DFT results

| formula | symmetry | functional | Y-site Vzz [×10²¹ V/m²] | asymmetry parameter of the electric field gradient at Y | Mg-site Vzz [×10²¹ V/m²] | asymmetry parameter of the electric field gradient at Mg | absolute value of eQV_zz/h at the magnesium nucleus [MHz] | Mg NQR frequency ν_NQR (highest line) [MHz] |
|---|---|---|---|---|---|---|---|---|
| Y3Mg3Pd2Zn intermetallic | P-62m | r2SCAN meta-GGA | 3.98 | 0.67 | 0.37 | 0.11 | 1.77 | 0.530 |